At the GGA-PBE level, NiPt (Pnma) shows an atomic volume of 13 Å³/atom.